Computed values

r2SCAN+rVV10 gives Zn2Sn2Sb3As (C2) a G of 29 GPa and an elastic modulus of 73 GPa.
DFT-HSE06 predicts that Zn2(BF4)As (I-42d) has a computed smallest direct gap of 3.97 eV and a computed energy gap including spin-orbit interaction of 3.77 eV.
DFT-r2SCAN predicts that Ge1 Mg2 S3 (P3̄m1) has a formation energy per atom of -1.12 eV per atom.
vdW-DF3-opt2 gives Ca3SCl (P-3m1) a formation energy per atom of -1.66 eV per atom.
DFT-HSE06 gives KCuSiTe3 (P213) a computed E_gap of 1.85 eV.
DFT-r2SCAN predicts that Fe1 Rh2 Sc1 (P4/mmm) has a formation energy per atom of -0.62 eV per atom.
r2SCAN+rVV10 gives Al1 Cs1 Te2 (I4̄2d) a cell volume per atom of 38.8 A^3/atom.
DFT-r2SCAN gives SrCa3Si4 (Pmm2) a formation energy per atom of -0.58 eV per atom.
rev-vdW-DF2 gives GaSbSeS2 (Cmc21) a formation energy per atom of -0.44 eV per atom.
DFT-r2SCAN predicts that Be2 Ge1 P4 Sn1 (I4̄) has a cell volume per atom of 18.7 A^3/atom.
DFT-HSE06 gives Pt3 S2 Se1 (C2/c) a computed E_gap of 1.55 eV.
r2SCAN+U predicts that N1 O14 Sb1 W3 (R3̄m) has a computed E_gap of 2.00 eV.
DFT-r2SCAN predicts that B1 Be2 Cu1 S4 (I4̄) (temperature: 300) has a lattice thermal conductivity along the most conductive direction at 300 K (BTE, r2SCAN) of 22.84 W m-1 K-1, a mean κ_lat at 300 K with no phonon–isotope scattering (r2SCAN phonon BTE) of 22.40 W m-1 K-1, a 4ph scattering rate Γ_4ph normalised by the total rate for heat-carrying modes at 300 K (BTE with r2SCAN force constants) of 5.8 %, a phonon mean free path at which the normalized cumulative κL reaches 0.5 (BTE with r2SCAN, T = 300 K) of 295.8 nm, a lattice contribution to the thermal conductivity along a at 300 K (Boltzmann transport, r2SCAN functional) of 22.84 W m-1 K-1 and a b-axis lattice thermal conductivity at 300 K from the Boltzmann transport equation with r2SCAN of 22.84 W m-1 K-1.
DFT-r2SCAN predicts that B2 Co3 Ni1 (Pma2) has a crystal density of 8.29 g/cm3, a ΔE vs. competing phases of 30 meV atom⁻¹, an energy of cohesion of 5.39 eV per atom and a N(EF) of 0.65 per eV per atom.
Boltzmann equation in PET-MAD, on a structure that the potential relaxed and DFT didn't predicts that Cd1 Ga1 P1 Te1 (R3m) (temperature: 300) has an average phonon thermal conductivity at 300 K from Boltzmann transport with an ML potential of 5.74 W m-1 K-1, a lattice thermal conductivity along the most conductive direction at 300 K from the Boltzmann transport equation with a machine-learned potential of 6.88 W m-1 K-1, a min. principal κL (300 K, BTE, MLIP) of 3.47 W m-1 K-1, a κL anisotropy (max/min) at 300 K from the phonon BTE with an ML potential of 1.98, an isotopically pure mean κL at 300 K (MLIP, BTE) of 5.86 W m-1 K-1 and a mean ratio of phonon linewidth to phonon frequency at 300 K from the Boltzmann equation with MLIP force constants of 0.98 %.
DFT-r2SCAN gives In3 S4 (C2/m) an Allen-Dynes logarithmic average frequency ωln calculated with the r2SCAN functional of 14.7 meV, a defect-free London length λL with the r2SCAN functional of 75 nm, a ξ_clean (r²SCAN) of 213 nm, a spread of SC gap Δ(k) over the FS, r2SCAN of 29 % and a λ⟨ω²⟩ (r2SCAN) of 210 meV².
DFT-r2SCAN gives IrSb (P63/mmc) a G of 68 GPa and an elastic modulus of 182 GPa.
r2SCAN+rVV10 predicts that Mo1 S1 Se1 (P3̄m1) has a formation energy per atom of -0.86 eV per atom.
r2SCAN+rVV10 gives As1 O12 Sb3 Tl2 (P312) a cell volume per atom of 13.5 A^3/atom.
r2SCAN, from the Fermi surface gives Al4 Cu1 (Cmmm) a mean plasma energy ħω_p of 8.34 eV.
DFT-r2SCAN predicts that MgSnF6 (R-3) has a net spin moment of 0.00 μ_B/atom.
DFT-r2SCAN gives Ga1 In5 Li6 Ni3 O15 (C2/c) a largest atomic magnetic moment of 1.62 Bohr magnetons, a spontaneous magnetization of 0.00 T and an energy by which FM order is favored over the best competing order of -56 meV per magnetic atom.
DFT-r2SCAN gives the (10-12) surface of LiPdGa (P-3m1) a work function φ of 3.75 eV.
DFT-r2SCAN predicts that SiBCP (R3m) (carriers: holes, per-atom: 0.1) has a superconducting Tc at 0.1 holes/atom (r2SCAN) of 1.5 K, a Tc (anisotropic, r2SCAN, 0.1 holes/atom) of 1.8 K, a r2SCAN electron-phonon coupling constant λ at a doping of 0.1 holes per atom of 0.37 and a logarithmic average phonon frequency ω_log at 0.1 holes per atom in r2SCAN of 57.4 meV.
linear response in r2SCAN predicts that Ga5 Rh1 (I4/mcm) (spin-orbit: if heavy) has a total EPC strength of 0.96.
DFT-HSE06 gives Al1 Lu3 Mg2 O12 Ti2 (I4₁/acd) a computed smallest direct gap of 4.89 eV.
DFT-r2SCAN gives C4 Hf3 Ta1 (R3̄m) a majority-minus-minority spin polarisation of the current of 0.00 %, an ωp,min over all directions of 4.60 eV, a ħω_p (largest principal component) of 5.04 eV, a ρλ of 15.6 10⁻¹⁶ Ω m², a minimum ρλ over the transport axes of 14.6 10⁻¹⁶ Ω m² and a highest ρλ among the transport axes of 18.0 10⁻¹⁶ Ω m².
DFT-HSE06 gives As4 Cd1 Ga2 Ge1 (I4̄2m) (temperature: 300) a largest eigenvalue of the κl tensor at 300 K (HSE06 + BTE) of 14.28 W m-1 K-1, an average isotopically pure lattice thermal conductivity at 300 K (BTE, HSE06) of 14.26 W m-1 K-1, a proportion of heat-carrying phonon scattering due to 4-phonon interactions at 300 K (Peierls-Boltzmann equation, HSE06 hybrid functional) of 9.1 %, a cutoff MFP giving half of the total lattice thermal conductivity at 300 K by the BTE with the HSE06 hybrid functional of 209.2 nm, a 300 K lattice thermal conductivity (LTC) along a from the Peierls–Boltzmann equation using HSE06 of 14.28 W m-1 K-1 and a κL along b at 300 K (BTE, HSE06) of 14.28 W m-1 K-1.
r2SCAN+rVV10 gives Ba3 P1 (C2/m) a formation energy per atom of -0.76 eV per atom.
DFT (LDA) gives the (112̄3) facet of Ag1 Ba1 P3 (R3̄m) (remark: perhaps lowered by a distortion) a surface energy per unit area of 0.40 J/m^2.
Meep, on r2SCAN with the gap of HSE06 predicts that BaCa2Te3 (P-3m1) has a metalens zone efficiency at 532 nm of 68 %.
HSE06+D3 gives I2 Zn1 (Ibam) a formation energy per atom of -0.64 eV per atom. Measurements on I2 Zn1 (I41/acd) find a formation enthalpy of -50.5 kcal/mol (298 K).